crystal, space group, case, functional, remark, surface energy [J/m²]
K₂Pt₇, R-3m, (10-11) slab, r2SCAN meta-GGA, -, 1.07
CuZnS₂, P3m1, (11-20) slab, r2SCAN meta-GGA, -, 0.55
Y₂MgNi₂, P4/mbm, "(301) slab, ISPIN = 1", r2SCAN meta-GGA, -, 1.24
SmNiGe, Pnma, "(101) slab, ISPIN = 1", r2SCAN meta-GGA, -, 0.99
beta-strontium carbodiimide, -, (01-12) slab, r²SCAN+rVV10, -, 0.51
BaCo₂Si₂, I4/mmm, "(001) slab, ISPIN = 1", DFT (PBE), -, 0.81
TiAl3-type HfGa₃, -, "(101) slab, alt. termination", r2SCAN meta-GGA, -, 1.48
LiBaRh₄, P-6m2, (21-30) slab, r2SCAN meta-GGA, -, 1.11
CsLa₃Sb₂Te₂, P6₃/mmc, (0001) slab, r²SCAN+rVV10, -, 0.44
Lu2NiIr, Fm-3m, "(111) surface, no spin", r2SCAN meta-GGA, -, 1.53
TbOs₂Si₂, I4/mmm, (001) slab, r2SCAN meta-GGA, -, 1.70
stannic sulfide, Fd-3m, (111) slab, r²SCAN+rVV10, -, 0.52
LiNiGa₂, Fm-3m, "(331) slab, ISPIN = 1", r²SCAN+rVV10, -, 1.23
BaSrSb, I4/mmm, (101) slab, r²SCAN+rVV10, -, 0.62
BaPt2, Fd-3m, (111) surface, DFT (PBE), -, 0.78
YbPtZn, Pnma, (112) slab, r2SCAN meta-GGA, -, 1.18
cristobalite-like germanium(IV) selenide, I-42d, (110) slab, r²SCAN+rVV10, -, 0.64
Pd₃PbH, Pm-3m, (111) slab, r²SCAN+rVV10, -, 0.85
LiAgO₂, I4₁22, (110) slab, r²SCAN+rVV10, -, 1.03
AcSi₂P₂N₇, Pmn2₁, (010) slab, r2SCAN meta-GGA, -, 1.75
SrBeO₂, I-42d, "(100) slab, alt. termination", r2SCAN meta-GGA, perhaps lowered by a distortion, 0.45
B2 TiBe, -, (100) slab, r2SCAN meta-GGA, -, 2.78
TaReO₆, C2, (110) slab, r²SCAN+rVV10, may be polar, 1.01
LaNi₂Si₂, I4/mmm, "(103) slab, ISPIN = 1", r2SCAN meta-GGA, -, 1.44